Relaxed structures from a DFT study of these cases:
- an O vacancy with added NH near the interface of amorphous HfO2 on monolayer WS2
- an O vacancy near the interface of amorphous HfO2 on monolayer WS2

They can include metastable forms and reference structures, such as a clean host or a free molecule. Learned potentials proposed many of the starting structures, and made any amorphous part.

A periodic cell (H9Hf46NO95S32W16, charge +1, net moment 1 μB), relaxed in r2SCAN+rVV10:
199
Lattice="12.6808 0 0 0 10.9819 0 0 0 19.6542" pbc="T T T"
S 1.514 1.501 1.533
S 4.663 1.506 1.528
S 7.829 1.498 1.49
S 11.035 1.499 1.516
S 6.246 4.241 1.514
S 9.441 4.218 1.503
S 12.618 4.227 1.513
S 1.518 6.985 1.508
S 7.826 6.979 1.488
S 11.025 6.965 1.468
S 3.105 9.748 1.518
S 6.25 9.745 1.525
S 12.63 9.747 1.478
S 9.44 9.751 1.481
S 3.09 4.249 1.552
S 4.656 7.011 1.55
W 9.424 0.587 3.048
W 9.424 6.067 3.037
W 7.845 8.813 3.047
W 11.038 8.809 3.017
W 3.091 0.584 3.099
W 6.262 0.586 3.081
W 12.606 0.569 3.084
W 1.506 3.328 3.108
W 4.681 3.332 3.097
W 7.843 3.327 3.059
W 11.024 3.328 3.082
W 3.09 6.085 3.104
W 6.258 6.076 3.078
W 12.607 6.067 3.061
W 1.514 8.817 3.064
W 4.678 8.831 3.1
S 7.85 1.503 4.63
S 10.987 1.482 4.633
S 6.278 4.25 4.643
S 9.425 4.252 4.625
S 1.493 6.996 4.646
S 7.857 6.992 4.618
S 10.998 6.986 4.58
S 6.285 9.734 4.649
S 9.451 9.707 4.566
S 12.603 9.701 4.607
S 1.496 1.487 4.659
S 4.689 1.495 4.652
S 3.1 4.259 4.668
S 12.593 4.258 4.651
S 4.689 6.996 4.661
S 3.082 9.729 4.655
H 3.255 2.451 6.563
H 8.979 10.072 6.716
H 11.216 7.407 6.976
N 2.523 2.088 7.173
H 8.983 3.384 7.187
O 11.835 10.63 7.287
O 12.032 2.538 7.402
H 6.252 5.392 7.402
O 12.082 7.483 7.394
O 9.088 10.757 7.384
Hf 10.66 1.173 7.579
O 6.647 6.265 7.561
O 3.586 6.607 7.601
O 1.519 4.75 7.666
O 5.226 3.806 7.773
O 8.913 2.777 7.945
O 4.248 9.726 7.892
O 1.855 9.711 7.995
O 5.081 1.034 8.29
Hf 3.535 4.741 8.273
Hf 3.048 0.389 8.405
O 10.967 4.939 8.392
Hf 12.577 9.257 8.434
Hf 0.94 2.885 8.482
O 7.511 8.931 8.512
Hf 0.03 5.822 8.605
Hf 6.51 2.551 8.685
Hf 3.202 8.146 8.694
Hf 5.932 10.156 8.898
O 1.241 7.477 9.108
O 7.427 0.647 9.271
O 1.061 1.061 9.276
Hf 7.142 6.99 9.279
O 10.648 8.807 9.433
Hf 9.046 10.02 9.439
O 10.422 0.687 9.471
O 2.919 3.142 9.539
O 9.054 6.384 9.456
O 7.399 4.356 9.565
O 5.239 8.017 9.614
Hf 9.541 4.356 9.65
O 0.552 4.24 9.975
O 3.62 5.526 10.15
O 3.128 0.115 10.374
O 0.384 9.675 10.379
O 5.874 2.503 10.547
O 12.122 6.515 10.486
O 11.078 3.157 10.615
O 3.009 8.228 10.828
O 5.734 10.525 10.825
O 8.388 8.506 10.882
O 8.501 2.628 11.035
Hf 10.145 7.312 10.984
O 6.461 6.182 11.119
Hf 1.11 0.474 11.22
Hf 0.816 7.907 11.222
O 8.818 10.9 11.34
Hf 10.255 1.536 11.361
O 10.184 5.298 11.422
Hf 4.57 6.888 11.361
Hf 7.044 1.037 11.463
Hf 2.857 3.957 11.455
Hf 6.785 4.13 11.581
Hf 12.124 4.654 11.709
Hf 3.992 10.111 11.921
O 1.466 5.405 11.998
O 1.735 2.268 12.089
O 11.994 0.723 12.228
O 11.575 8.238 12.163
O 4.806 4.285 12.261
O 5.218 8.54 12.509
O 2.005 10.2 12.514
Hf 8.203 9.261 12.8
O 9.225 7.358 13.022
O 4.48 0.57 13.099
O 6.784 2.416 13.063
O 8.136 4.647 13.061
O 1.44 7.849 13.079
O 3.7 6.537 13.204
O 7.087 10.853 13.217
O 9.753 1.663 13.333
O 12.25 3.527 13.4
O 9.898 9.797 13.561
O 2.744 3.978 13.682
O 12.125 6.098 13.652
Hf 1.749 6.038 14.03
Hf 11.005 7.907 14.103
Hf 11.126 0.328 14.185
Hf 1.284 2.556 14.173
O 5.972 5.923 14.218
Hf 8.483 2.99 14.316
Hf 8.008 6.253 14.427
Hf 4.999 7.73 14.379
O 7.148 8.287 14.436
Hf 1.558 9.415 14.425
Hf 5.849 0.853 14.495
Hf 4.594 4.437 14.477
O 12.2 9.551 14.596
O 1.667 0.512 14.694
O 3.523 9.079 14.855
O 4.744 2.475 15.16
Hf 11.514 4.744 15.203
O 9.946 6.134 15.165
O 0.894 4.526 15.342
O 12.398 1.732 15.386
O 1.348 7.497 15.417
O 10.135 3.239 15.496
O 7.761 4.497 15.542
O 3.377 5.753 15.518
O 7.479 1.757 15.566
O 5.67 10.256 15.707
O 10.136 0.51 15.856
O 9.869 8.682 15.918
O 2.225 2.567 16.133
O 11.942 6.546 16.402
O 5.199 7.757 16.403
O 7.807 6.895 16.511
O 5.247 4.47 16.633
Hf 7.05 8.859 16.639
O 1.605 9.642 16.673
Hf 1.241 0.694 16.75
Hf 3.858 9.479 16.882
Hf 11.179 2.064 17.079
Hf 4.195 2.436 17.13
Hf 10.125 7.081 17.139
O 11.784 4.072 17.191
O 8.037 10.497 17.207
O 3.305 0.503 17.329
Hf 1.186 3.959 17.32
Hf 0.785 7.702 17.281
O 12.031 0.095 17.446
Hf 7.159 5.039 17.365
Hf 10.216 10.152 17.407
Hf 7.711 1.529 17.538
Hf 3.762 5.957 17.482
O 3.025 7.883 17.839
O 5.766 1.548 17.947
O 1.575 5.897 17.884
O 0.505 2.191 18.045
O 11.558 8.427 17.974
O 3.204 3.968 18.088
O 9.71 1.243 18.241
O 7.803 3.41 18.178
O 5.61 9.392 18.186
O 9.128 5.636 18.265
O 8.898 8.475 18.292
O 5.63 6.061 18.549
H 5.806 10.255 18.58
H 9.506 4.844 18.666
H 5.784 6.881 19.035
H 8.762 8.253 19.219

A periodic cell (H9Hf46NO95S32W16, charge +2), relaxed in r2SCAN+rVV10:
199
Lattice="12.6808 0 0 0 10.9819 0 0 0 19.6542" pbc="T T T"
S 8.014 1.271 1.532
S 11.231 1.27 1.528
S 0.156 4.007 1.539
S 9.626 4.003 1.513
S 11.229 6.745 1.5
S 8.006 6.762 1.54
S 0.159 9.508 1.519
S 9.639 9.512 1.529
S 1.733 1.275 1.618
S 4.877 1.29 1.595
S 3.308 4.023 1.628
S 6.425 4.025 1.579
S 1.738 6.752 1.571
S 4.853 6.775 1.638
S 3.318 9.504 1.576
S 6.442 9.512 1.59
W 0.111 0.33 3.121
W 6.462 0.362 3.144
W 9.624 0.364 3.074
W 8.043 3.106 3.094
W 11.223 3.111 3.084
W 0.125 5.837 3.096
W 9.621 5.845 3.063
W 1.716 8.589 3.12
W 8.049 8.587 3.108
W 11.243 8.58 3.061
W 3.326 0.328 3.159
W 1.707 3.127 3.169
W 4.88 3.104 3.184
W 3.291 5.849 3.188
W 6.46 5.851 3.153
W 4.876 8.596 3.178
S 11.179 1.288 4.635
S 9.635 4.028 4.642
S 11.195 6.744 4.612
S 9.664 9.492 4.616
S 1.716 1.23 4.664
S 4.892 1.263 4.735
S 8.067 1.288 4.667
S 0.091 4.029 4.686
S 6.497 4.017 4.712
S 1.672 6.768 4.703
S 4.891 6.763 4.743
S 8.076 6.764 4.674
S 0.118 9.482 4.655
S 3.277 9.488 4.724
S 6.494 9.508 4.715
S 3.288 4.023 4.766
N 1.707 1.073 6.252
H 0.788 0.665 6.5
H 8.684 10.028 6.736
H 11.139 8.046 6.768
H 8.855 3.488 7.147
O 11.964 7.916 7.25
O 11.826 10.799 7.178
O 11.804 2.622 7.393
H 6.136 5.509 7.426
O 9.048 10.666 7.354
Hf 10.502 1.212 7.476
O 6.606 6.356 7.537
O 3.345 6.654 7.62
O 5.163 4.004 7.836
O 4.172 9.902 7.835
O 8.752 2.878 7.898
O 1.179 4.911 7.952
O 1.794 9.909 8.004
O 5.027 1.216 8.199
Hf 3.369 4.762 8.231
Hf 2.949 0.704 8.255
O 2.596 2.803 8.385
O 10.958 4.978 8.405
Hf 12.441 6.229 8.356
O 7.41 8.996 8.529
Hf 12.568 9.579 8.528
Hf 6.467 2.702 8.645
Hf 3.092 8.323 8.602
Hf 0.534 3.041 8.704
Hf 5.869 10.316 8.797
O 1.058 7.736 9.016
O 7.385 0.755 9.201
O 0.829 1.107 9.244
Hf 7.047 7.043 9.282
O 10.383 0.694 9.381
O 8.998 6.426 9.447
Hf 8.995 10.027 9.422
O 5.101 8.027 9.538
O 10.617 8.838 9.472
O 7.332 4.479 9.588
Hf 9.463 4.4 9.661
O 3.066 0.257 10.242
O 3.547 5.252 10.178
O 11.184 3.19 10.413
O 12.138 6.444 10.378
O 5.849 2.581 10.522
O 0.939 3.772 10.547
O 0.351 9.774 10.509
O 2.881 8.244 10.71
O 5.718 10.593 10.734
O 8.554 2.721 10.929
O 8.341 8.535 10.877
Hf 10.083 7.325 10.979
O 6.309 6.252 11.115
Hf 1.114 0.59 11.217
Hf 0.752 7.916 11.199
Hf 10.265 1.603 11.259
Hf 4.418 6.954 11.276
O 8.807 10.972 11.282
Hf 7.029 1.103 11.397
O 10.183 5.288 11.409
Hf 6.682 4.207 11.601
Hf 2.707 4.04 11.714
Hf 12.148 4.683 11.732
Hf 3.963 10.252 11.821
O 1.403 5.619 12.042
O 11.546 8.193 12.118
O 11.995 0.865 12.196
O 1.956 2.194 12.31
O 4.774 4.253 12.391
O 5.055 8.601 12.432
O 2.046 10.333 12.515
Hf 8.188 9.336 12.776
O 4.531 0.679 12.979
O 6.83 2.47 12.995
O 8.079 4.744 13.027
O 9.208 7.421 13.01
O 1.417 7.978 13.06
O 9.742 1.77 13.238
O 3.658 6.569 13.168
O 7.063 10.916 13.157
O 12.298 3.591 13.395
O 9.897 9.875 13.5
O 12.11 6.177 13.709
O 2.638 4.154 13.764
Hf 11.085 0.439 14.144
Hf 1.678 6.181 14.085
Hf 10.982 7.996 14.094
O 5.937 6.014 14.249
Hf 1.289 2.589 14.263
Hf 8.477 3.082 14.27
Hf 4.943 7.812 14.332
Hf 5.832 0.95 14.444
Hf 7.978 6.34 14.414
O 7.099 8.369 14.373
Hf 1.537 9.53 14.413
Hf 4.557 4.554 14.519
O 12.177 9.669 14.521
O 1.699 0.581 14.765
O 3.471 9.126 14.879
O 4.69 2.55 15.138
O 9.925 6.232 15.165
Hf 11.488 4.837 15.257
O 12.382 1.78 15.388
O 0.855 4.628 15.417
O 1.222 7.628 15.428
O 7.455 1.853 15.508
O 10.13 3.308 15.457
O 7.752 4.58 15.518
O 3.348 5.922 15.534
O 5.63 10.366 15.66
O 10.105 0.598 15.82
O 9.879 8.765 15.881
O 2.192 2.652 16.183
O 5.177 7.872 16.373
O 11.898 6.579 16.501
O 7.782 6.993 16.484
O 5.213 4.547 16.625
Hf 6.994 8.953 16.605
O 1.571 9.715 16.715
Hf 1.219 0.755 16.808
Hf 3.824 9.555 16.887
Hf 11.151 2.125 17.079
Hf 4.172 2.512 17.13
Hf 10.077 7.172 17.142
O 8.007 10.587 17.134
O 11.733 4.118 17.23
Hf 7.142 5.121 17.341
Hf 0.733 7.789 17.32
O 11.988 0.166 17.446
O 3.282 0.584 17.362
Hf 1.143 4.043 17.378
Hf 10.174 10.234 17.378
Hf 7.689 1.613 17.484
Hf 3.728 6.044 17.503
O 5.754 1.63 17.927
O 1.544 5.986 17.92
O 3.005 7.963 17.857
O 11.506 8.523 17.983
O 0.471 2.253 18.078
O 7.787 3.489 18.139
O 3.183 4.056 18.099
O 9.671 1.308 18.221
O 5.588 9.508 18.169
O 9.091 5.717 18.261
O 8.841 8.581 18.267
O 5.623 6.151 18.525
H 5.775 10.383 18.545
H 9.474 4.924 18.655
H 5.791 6.961 19.021
H 8.729 8.415 19.209

A periodic cell (H9Hf46NO95S32W16, charge +2), relaxed in r2SCAN+rVV10:
199
Lattice="12.6808 0 0 0 10.9819 0 0 0 19.6542" pbc="T T T"
S 8.201 1.29 1.526
S 11.409 1.281 1.489
S 0.335 4.029 1.489
S 9.803 4.025 1.491
S 1.929 6.776 1.54
S 8.189 6.783 1.542
S 11.408 6.767 1.477
S 0.34 9.516 1.495
S 9.82 9.527 1.514
S 1.925 1.278 1.568
S 5.079 1.304 1.572
S 3.514 4.05 1.582
S 6.619 4.053 1.571
S 5.054 6.804 1.635
S 3.51 9.512 1.557
S 6.633 9.532 1.584
W 11.409 3.121 3.044
W 9.811 5.862 3.05
W 11.428 8.598 3.046
W 0.288 0.349 3.083
W 3.527 0.352 3.126
W 6.654 0.383 3.138
W 9.819 0.381 3.057
W 1.905 3.144 3.099
W 8.232 3.127 3.083
W 0.313 5.854 3.057
W 1.899 8.608 3.099
W 8.239 8.608 3.106
W 5.069 3.121 3.159
W 3.478 5.869 3.158
W 6.647 5.871 3.155
W 5.064 8.617 3.171
S 1.921 1.278 4.591
S 11.385 1.309 4.607
S 0.288 4.036 4.632
S 9.835 4.041 4.622
S 11.396 6.755 4.589
S 0.303 9.511 4.639
S 9.858 9.515 4.612
S 5.077 1.284 4.714
S 8.269 1.312 4.656
S 3.462 4.038 4.718
S 6.678 4.03 4.704
S 1.852 6.781 4.671
S 5.063 6.781 4.734
S 8.269 6.78 4.673
S 3.456 9.514 4.704
S 6.678 9.529 4.71
N 2.058 1.403 6.182
H 1.798 2.369 6.388
H 11.131 8.135 6.731
H 8.59 9.983 6.737
H 8.73 3.507 7.148
O 11.639 10.732 7.156
O 11.922 7.954 7.251
Hf 10.387 1.183 7.44
O 11.699 2.599 7.386
H 6.034 5.524 7.414
O 8.889 10.656 7.353
O 6.559 6.336 7.53
O 3.236 6.623 7.641
O 8.634 2.898 7.899
O 5.038 4.005 7.869
O 4.103 9.893 7.873
O 1.049 4.896 8.019
O 1.731 9.924 7.951
O 4.938 1.227 8.207
Hf 2.858 0.699 8.258
Hf 3.241 4.741 8.285
O 2.421 2.792 8.415
O 10.889 4.974 8.421
Hf 12.346 6.26 8.371
Hf 12.515 9.635 8.517
Hf 3.016 8.307 8.608
O 7.319 8.975 8.567
Hf 6.37 2.719 8.654
Hf 0.321 3.042 8.793
Hf 5.81 10.342 8.788
O 0.982 7.762 9.029
O 7.3 0.778 9.214
O 0.671 1.08 9.252
Hf 6.957 7.011 9.294
O 10.274 0.7 9.357
Hf 8.927 10.003 9.424
O 8.923 6.418 9.461
O 5.004 7.944 9.534
O 10.544 8.825 9.484
O 7.24 4.495 9.606
Hf 9.381 4.396 9.665
O 3.457 5.234 10.219
O 2.965 0.279 10.257
O 11.141 3.169 10.375
O 12.074 6.445 10.396
O 5.771 2.584 10.537
O 0.275 9.785 10.52
O 0.87 3.727 10.629
O 2.809 8.257 10.72
O 5.628 10.581 10.724
O 8.492 2.731 10.93
O 8.276 8.525 10.895
Hf 10.011 7.313 10.993
Hf 1.03 0.601 11.231
Hf 10.185 1.594 11.248
O 6.23 6.247 11.153
Hf 0.675 7.938 11.207
Hf 4.336 6.944 11.29
O 8.734 10.968 11.279
Hf 6.946 1.093 11.395
O 10.119 5.267 11.412
Hf 6.604 4.204 11.622
Hf 2.636 4.017 11.759
Hf 12.088 4.687 11.771
Hf 3.872 10.249 11.819
O 1.336 5.607 12.072
O 11.471 8.192 12.132
O 11.908 0.865 12.201
O 1.899 2.168 12.362
O 4.704 4.238 12.424
O 4.969 8.6 12.438
O 1.96 10.326 12.526
Hf 8.116 9.327 12.786
O 4.458 0.669 12.978
O 6.763 2.458 12.998
O 8.008 4.739 13.039
O 9.14 7.41 13.025
O 1.342 7.969 13.072
O 9.664 1.765 13.233
O 3.586 6.561 13.197
O 6.982 10.903 13.15
O 12.223 3.577 13.42
O 9.821 9.87 13.513
O 12.03 6.161 13.716
O 2.564 4.145 13.799
Hf 1.607 6.175 14.106
Hf 10.91 7.991 14.106
Hf 11.004 0.438 14.151
Hf 1.218 2.575 14.294
Hf 8.406 3.072 14.273
O 5.863 6.013 14.275
Hf 4.873 7.814 14.34
Hf 5.755 0.94 14.445
Hf 7.906 6.333 14.426
O 7.03 8.362 14.382
Hf 1.46 9.522 14.426
Hf 4.486 4.551 14.544
O 12.101 9.671 14.528
O 1.634 0.568 14.793
O 3.393 9.114 14.897
O 4.613 2.535 15.149
O 9.851 6.221 15.18
Hf 11.413 4.825 15.274
O 12.309 1.761 15.405
O 0.778 4.619 15.441
O 1.133 7.623 15.442
O 7.383 1.838 15.506
O 10.056 3.293 15.466
O 7.676 4.569 15.524
O 3.266 5.909 15.562
O 5.559 10.356 15.664
O 10.03 0.587 15.833
O 9.811 8.755 15.894
O 2.116 2.64 16.21
O 5.105 7.869 16.382
O 11.823 6.562 16.521
O 7.71 6.984 16.498
O 5.138 4.525 16.64
Hf 6.92 8.943 16.614
O 1.498 9.7 16.737
Hf 1.148 0.739 16.831
Hf 3.75 9.54 16.903
Hf 11.078 2.11 17.093
Hf 4.099 2.499 17.141
O 7.935 10.572 17.146
O 11.653 4.102 17.248
Hf 10.004 7.162 17.155
Hf 7.072 5.105 17.347
Hf 0.657 7.778 17.338
O 3.212 0.57 17.383
Hf 1.063 4.031 17.402
Hf 10.103 10.221 17.394
O 11.915 0.151 17.462
Hf 7.621 1.599 17.48
Hf 3.647 6.026 17.523
O 5.689 1.619 17.928
O 1.465 5.975 17.944
O 2.933 7.948 17.874
O 11.436 8.511 17.997
O 0.394 2.238 18.098
O 7.725 3.472 18.138
O 3.105 4.042 18.118
O 9.6 1.291 18.233
O 5.518 9.498 18.183
O 9.021 5.699 18.265
O 8.777 8.572 18.29
O 5.55 6.136 18.522
H 9.411 4.903 18.648
H 5.708 10.372 18.559
H 5.718 6.951 19.011
H 8.666 8.388 19.229

A periodic cell (H9Hf46NO95S32W16, charge +1, net moment 1 μB), relaxed in r2SCAN+rVV10:
199
Lattice="12.6808 0 0 0 10.9819 0 0 0 19.6542" pbc="T T T"
S 1.695 1.38 1.544
S 7.963 1.377 1.53
S 9.585 4.094 1.521
S 11.183 6.84 1.494
S 7.957 6.86 1.531
S 0.108 9.642 1.533
S 9.586 9.618 1.519
S 4.811 1.391 1.609
S 11.201 1.364 1.558
S 0.115 4.096 1.559
S 3.235 4.119 1.644
S 6.372 4.122 1.578
S 1.684 6.865 1.565
S 4.799 6.888 1.628
S 3.259 9.631 1.583
S 6.389 9.626 1.582
W 0.141 0.485 3.142
W 6.418 0.464 3.146
W 9.559 0.457 3.079
W 7.992 3.207 3.097
W 11.173 3.211 3.102
W 0.082 5.949 3.097
W 9.572 5.943 3.059
W 6.407 5.954 3.143
W 1.665 8.696 3.117
W 7.993 8.691 3.095
W 11.179 8.678 3.052
W 3.218 0.469 3.171
W 1.651 3.154 3.181
W 4.827 3.21 3.185
W 3.235 5.969 3.183
W 4.831 8.709 3.17
S 9.581 4.133 4.65
S 11.141 6.847 4.605
S 0.064 9.59 4.642
S 9.608 9.584 4.602
S 4.838 1.369 4.735
S 8.015 1.391 4.677
S 11.124 1.375 4.654
S 0.046 4.136 4.692
S 6.444 4.126 4.707
S 1.624 6.88 4.702
S 4.843 6.874 4.733
S 8.021 6.868 4.662
S 3.225 9.598 4.718
S 6.443 9.61 4.711
S 1.673 1.34 4.771
S 3.235 4.132 4.765
N 1.686 1.17 6.412
H 0.807 0.661 6.606
H 11.234 7.954 6.71
H 8.842 9.999 6.702
H 8.865 3.47 7.144
O 11.82 10.77 7.214
O 12.018 7.857 7.263
O 11.821 2.615 7.435
H 6.177 5.482 7.404
O 9.037 10.673 7.362
Hf 10.518 1.21 7.471
O 6.632 6.334 7.538
O 3.385 6.635 7.613
O 5.216 3.979 7.816
O 4.202 9.865 7.847
O 8.77 2.87 7.905
O 1.242 4.859 7.905
O 1.821 9.86 8.005
Hf 2.992 0.661 8.244
O 5.071 1.183 8.178
Hf 3.424 4.738 8.206
O 10.973 4.97 8.409
Hf 12.497 6.166 8.354
O 2.712 2.776 8.485
O 7.432 8.964 8.538
Hf 12.595 9.528 8.516
Hf 6.498 2.674 8.64
Hf 3.123 8.284 8.613
Hf 0.643 2.977 8.65
Hf 5.907 10.296 8.781
O 1.102 7.675 9.03
O 7.409 0.735 9.21
O 0.859 1.062 9.253
Hf 7.065 7.016 9.283
O 10.371 0.697 9.388
O 9.016 6.405 9.444
Hf 9.016 10.014 9.418
O 5.119 7.97 9.548
O 10.634 8.824 9.468
O 7.35 4.457 9.592
Hf 9.483 4.383 9.659
O 3.079 0.205 10.244
O 3.566 5.235 10.161
O 12.154 6.415 10.373
O 5.857 2.554 10.514
O 11.154 3.183 10.461
O 0.927 3.761 10.493
O 0.369 9.724 10.501
O 2.91 8.209 10.73
O 5.733 10.556 10.721
O 8.54 2.692 10.945
O 8.362 8.511 10.878
Hf 10.101 7.309 10.97
O 6.343 6.223 11.128
Hf 1.125 0.539 11.213
Hf 0.776 7.872 11.197
Hf 10.264 1.578 11.267
Hf 4.445 6.902 11.284
O 8.809 10.942 11.288
Hf 7.03 1.073 11.398
O 10.189 5.284 11.414
Hf 6.701 4.174 11.596
Hf 2.708 4.005 11.676
Hf 12.146 4.652 11.715
Hf 3.977 10.202 11.807
O 1.419 5.582 12.028
O 11.566 8.16 12.118
O 12.001 0.825 12.191
O 1.948 2.168 12.281
O 4.777 4.247 12.366
O 5.089 8.565 12.429
O 2.063 10.29 12.516
Hf 8.199 9.306 12.774
O 4.545 0.634 12.97
O 6.824 2.442 13.002
O 8.093 4.708 13.031
O 9.219 7.392 13.011
O 1.429 7.938 13.062
O 9.747 1.733 13.248
O 3.673 6.547 13.185
O 7.075 10.887 13.161
O 12.305 3.563 13.385
O 9.91 9.84 13.496
O 2.647 4.115 13.736
O 12.123 6.146 13.71
Hf 11.098 0.403 14.14
Hf 1.689 6.141 14.08
Hf 10.991 7.96 14.091
Hf 1.294 2.56 14.246
O 5.948 5.984 14.247
Hf 8.48 3.046 14.274
Hf 4.966 7.791 14.331
Hf 5.836 0.913 14.442
Hf 7.99 6.306 14.414
O 7.116 8.336 14.379
Hf 1.548 9.49 14.411
Hf 4.562 4.526 14.506
O 12.188 9.632 14.519
O 1.701 0.548 14.75
O 3.483 9.091 14.877
O 4.695 2.518 15.123
O 9.937 6.197 15.164
Hf 11.497 4.802 15.252
O 12.388 1.751 15.376
O 0.865 4.588 15.405
O 1.237 7.587 15.429
O 7.46 1.815 15.511
O 10.136 3.275 15.454
O 7.761 4.547 15.517
O 3.342 5.86 15.538
O 5.639 10.319 15.651
O 10.116 0.56 15.814
O 9.893 8.728 15.879
O 2.201 2.618 16.167
O 5.183 7.828 16.373
O 11.911 6.54 16.502
O 7.793 6.957 16.485
O 5.225 4.512 16.61
Hf 7.002 8.912 16.616
O 1.58 9.681 16.706
Hf 1.229 0.722 16.794
Hf 3.832 9.518 16.885
Hf 11.16 2.09 17.073
Hf 4.18 2.48 17.118
Hf 10.091 7.138 17.144
O 8.016 10.548 17.126
O 11.744 4.083 17.22
O 3.293 0.549 17.341
Hf 7.152 5.084 17.344
Hf 0.747 7.753 17.32
O 12.001 0.131 17.431
Hf 1.154 4.006 17.369
Hf 10.186 10.2 17.378
Hf 7.695 1.573 17.489
Hf 3.736 6.004 17.503
O 3.008 7.925 17.847
O 5.759 1.593 17.913
O 1.555 5.947 17.915
O 11.52 8.491 17.973
O 0.478 2.218 18.059
O 7.801 3.45 18.129
O 3.191 4.015 18.088
O 9.682 1.267 18.21
O 5.591 9.474 18.163
O 9.095 5.686 18.258
O 8.857 8.548 18.266
O 5.624 6.081 18.527
H 5.776 10.339 18.561
H 9.476 4.913 18.694
H 5.778 6.802 19.15
H 8.743 8.386 19.209
